First-principles data

We ran r²SCAN+rVV10 with HSE06 band edges on P42/n Hf3Ge(100) on P4/nmm SnO(001) (remark: this method failed a lab check: a barrier's change between two metals on one substrate) and found that its n-type Schottky barrier is -0.18 eV and its p-type Schottky barrier is 0.42 eV.
When the ZnS(110)/WGe2 interface is calculated with r²SCAN with HSE06 band edges (remark: this method failed a lab check: a barrier's change between two contacts on one III–V crystal; this method failed a lab check: a barrier's change between two nitrides or other such compounds on Si or Ge), the n-type Schottky barrier is 1.40 eV and the p-type Schottky barrier is 1.96 eV.
We ran r2SCAN on a-HfO2 with a crystalline Ru3Ni overlayer, with 7 interfacial O atoms per nm² (remark: a learned potential made the glass) and found that its vacuum work function of the separated metal slab is 6.060 eV and its unrelaxed work of separation is 1.766 J/m².
We ran r2SCAN on interstitial Cl at the TiSi(101)/Si(001) interface (areal density 1.69 × 10¹⁴ cm⁻²) (remark: another sort of site lies lower; a lone dopant may differ; an idealized interface; this method failed its lab check) and found that its segregation energy from bulk TiSi is -2.34 eV and its dopant energy difference (TiSi interior minus Si interior) is 0.99 eV.
When a film of cubic LaAlO3(110) (distorted by relaxation) on tetragonal IrO2(100) is calculated with r²SCAN+rVV10 (remark: this method missed its lab check), the out-of-plane ε_∞ of the film is 4.46.
We ran a dielectric-dependent hybrid + SOC on the La0.5Bi0.5ScO3/PbSn0.25Ti0.75O3 interface, (001) orientation, at the in-plane lattice constant of PbSn0.25Ti0.75O3 (remark: this method failed a lab check: barrier for electrons) and found that its electron barrier from La0.5Bi0.5ScO3 into PbSn0.25Ti0.75O3 is -1.138 eV.
When CaMg2 on β-Ga2O3(100) is calculated with r²SCAN with HSE06 band edges (remark: this method failed its lab check), the n-type Schottky barrier is 0.05 eV and the p-type Schottky barrier is 4.13 eV.
When a PdS2/MoTe2 van der Waals heterostructure is calculated with r²SCAN+rVV10 with HSE06 band edges (remark: this method failed a lab check: barrier for holes), the hole barrier from MoTe2 into PdS2 is 1.082 eV.
We ran HSE06 + SOC on the InAs0.375P0.625/In0.9375Ga0.0625As0.1875P0.8125 interface, (110) orientation, at the in-plane lattice constant of GaAs0.3125Sb0.6875 and found that its electron barrier from InAs0.375P0.625 into In0.9375Ga0.0625As0.1875P0.8125 is 0.027 eV, its hole barrier from InAs0.375P0.625 into In0.9375Ga0.0625As0.1875P0.8125 is 0.072 eV, its theoretical band gap of InAs0.375P0.625 is 0.928 eV and its theoretical band gap of In0.9375Ga0.0625As0.1875P0.8125 is 1.027 eV.
When a film of orthorhombic CaPtO3(110) on cubic CdSe(110) is calculated with r²SCAN+rVV10, the interface separation energy is 1.02 J/m², the minimum interfacial distance is 2.12 Å and the dipole-induced potential shift at the interface is 0.28 eV.
When monolayer MoS2 on Fe(110) is calculated with r²SCAN+rVV10, the unrelaxed work of separation W_sep is 1.623 J/m², the interface distance d is 2.126 Å, the contact work function is 4.972 eV and the vacuum level with the sheet relative to that without it is -0.059 eV.
When monolayer TiS3 on VS2 is calculated with r²SCAN+rVV10 with HSE06 band edges (remark: this method failed a lab check: a barrier's change between two contacts, against spectra), the n-type Schottky barrier is 0.83 eV and the p-type Schottky barrier is 0.285 eV.
We ran r²SCAN+rVV10 with HSE06 band edges on a hexagonal Tm(0001)/trigonal SnS2(0001) Schottky contact (remark: this method failed a lab check: a barrier's change between two metals on one substrate; 4f levels left out) and found that its n-type Schottky barrier is 1.24 eV and its p-type Schottky barrier is 1.04 eV.
When Cmcm LaRh(010) on R-3m Ba2NF(10-14) is calculated with r²SCAN+rVV10 (remark: this method failed a lab check: work of separation), the interface separation energy is 1.26 J/m².
We ran r²SCAN+rVV10 with HSE06 band edges on a tetragonal MoSi2(110)/orthorhombic MgB7(001) Schottky contact (remark: this method failed a lab check: a barrier's change between two metals on one substrate) and found that its n-type Schottky barrier is 0.61 eV and its p-type Schottky barrier is 1.55 eV.
We ran r²SCAN+rVV10 with HSE06 band edges on an Al(110) contact to Bi2Se3 monolayer (remark: the sheet didn't stay whole; this method failed a lab check: a barrier's change between two contacts, against spectra) and found that its p-type Schottky barrier is 1.648 eV.